[hybrid DFT (HSE06)] IrWNb6 (No. 38): average DOS within approximately ±0.4 eV of the Fermi level = 0.588 states/eV per atom
[BEEF-vdW] Al6AgCu2Co6 (No. 69): average DOS within approximately ±0.4 eV of the Fermi level = 0.702 states/eV per atom, spin polarization P close to the Fermi level = -49.27 %, largest on-site spin moment = 1.224 μ_B
[TM] Ag2Cr2SbS6 (No. 12), (0 1 0)-oriented surface, thickness t = 5.4 Å: magnetization M = 0.45 μB per atom
[SevenNet-0 (machine-learned potential)] Cd8S3O2SeTe2 (No. 25): formation enthalpy = -0.62 eV/atom
[DFT-PBEsol] Nb2Mn3Pt (R-3m), neutral Pt-on-Nb antisite, 24-atom cell, from the pure elements: E_form = 0.32 eV
[DFT (r2SCAN)] NiPd9Ta2 (No. 123), neutral missing nickel atom (V_Ni), 48 atoms per supercell (remark: doubtful): total spin magnetic moment of the cell = 4.725 μ_B
[HISS] W2Ti2C3 (No. 160): average DOS within approximately ±0.4 eV of the Fermi level = 0.279 states/eV per atom
[DFT-PBEsol] Ti4C2AsSe (No. 187), neutral missing titanium atom (V_Ti) (site 2 of 2), 32 atoms per supercell: average DOS within approximately ±0.4 eV of the Fermi level = 0.468 states/eV per atom
[HISS+SOC] Sb2Te5 (No. 12), two-dimensional (2D) nanosheet, 2-layer-thick film: computed band gap Eg = 0.98 eV
[r2SCAN+D3(BJ)] CaOBr (C2/m), sheet, 3 layers: ionization potential (IP) = 7.78 eV
[mBEEF] TiCu2F8 (P-3m1): computed band gap Eg = 0.77 eV
[DFT (r2SCAN)] FeCoNi4S8 (I-4m2), Bi substituting for S (next to 1 Co and 3 Ni), 1 in 16: average DOS within approximately ±0.4 eV of the Fermi level = 0.527 states/eV per atom
[vdW-DF3-opt1] In2PdRhLa (No. 129), (1 0 0)-oriented surface, thickness t = 9.1 Å (remark: doubtful: it includes the strain energy of another functional's geometry): surface energy γ = 1.01 J m⁻²
[hybrid DFT (HSE06)] PbFCl-type LaSF, bromine dopant on a fluorine site (Br_F), 25% Br doping: unit-cell parameter a = 4.152 Å, lattice parameter c = 7.275 Å, average distance from the impurity site to the 12 nearest atoms = 3.041 Å, atomic volume change ΔΩ/Ω0 = 10.06 %
[DFT (r2SCAN)] In5AlAsP3Sb2 (Pm): formation enthalpy = -0.32 eV/atom
[DFT-PBEsol] Cu9Ag (No. 123), (1 0 1)-oriented surface, thickness t = 7.7 Å (remark: doubtful: the k-mesh, or the interpolation on it, may be too coarse): average DOS within approximately ±0.2 eV of the Fermi level = 0.319 states/eV per atom
[HISS] Ba2Se3 (No. 2): computed minimum vertical band gap = 2.572 eV
[hybrid DFT (HSE06)] TiRh2 (Pnma), (001) surface, 15.6 Å film (remark: doubtful: it includes the strain energy of another functional's geometry): surface energy γ = 2.38 J m⁻²
[hybrid DFT (HSE06)] In2HgTe2 (P-1), Cd substituting for In (next to 2 Hg and 4 Te), 1 in 12: energy of substitution = -0.05 eV
[DFT (r2SCAN)] AuCuCs2I6 (No. 139), neutral missing iodine atom (V_I) (6-fold site), 30 atoms per supercell: total spin magnetic moment of the cell = 1 μ_B, largest on-site spin moment = 0.302 μ_B
[DFT (r2SCAN)] AlB3N3As (No. 6), neutral missing nitrogen atom (V_N) (site 2 of 3), 32 atoms per supercell: largest host-atom relaxation distance = 1.001 Å
[DFT (LDA)] RhIr3 (No. 194), (0001)-oriented surface, thickness t = 6.6 Å: work function φ = 5.66 eV
[DFT-PBEsol] TiAl3 (R-3m), neutral Ti vacancy, 36-atom cell: average DOS within approximately ±0.4 eV of the Fermi level = 0.562 states/eV per atom
[hybrid DFT (HSE06)] K4IBrCl2F4 (No. 38): computed band gap Eg = 3.42 eV
[DFT-PBEsol] Sc2ZrGa2 (P4/mbm) (remark: without LO-TO splitting): highest Γ-point phonon frequency = 286 1/cm
[MACE-MPA-0 (machine-learned potential)] AuTa8 (No. 139), (1 1 0)-oriented surface, thickness t = 13.6 Å: surface energy γ = 2.64 J m⁻²
[DFT-PBEsol] Sn3ZnIr4Sr2 (No. 115), neutral missing iridium atom (V_Ir) (site 2 of 3), pure-element reservoirs, 30-atom supercell: E_form = 0.64 eV
[DFT-PBEsol] InHf6N (No. 148), (11-20)-oriented surface, thickness t = 8.4 Å: surface energy γ = 2.08 J m⁻²
[mBEEF] Au2ScMg, (110)-cut slab, thickness ~9 Å, Zn replacing the outermost Au atoms: work function φ = 3.95 eV
[hybrid DFT (HSE06)] TaHfVC3 (No. 107), (1 0 0)-oriented surface, thickness t = 9.4 Å (remark: doubtful: it includes the strain energy of another functional's geometry): surface energy γ = 3.15 J m⁻²
[hybrid DFT (HSE06)] Ti2V2O7 (No. 12), niobium dopant on a titanium site (Nb_Ti), 1 out of 6: computed maximum gap around the Fermi energy = 1.531 eV, computed energy gap between occupied and unoccupied states = 0.198 eV, total spin magnetic moment of the cell = 13 μ_B, largest on-site spin moment = 1.975 μ_B
[DFT (LDA)] AlAu2Pd3 (No. 65), (0 1 0)-oriented surface, thickness t = 6.2 Å: work function φ = 5.24 eV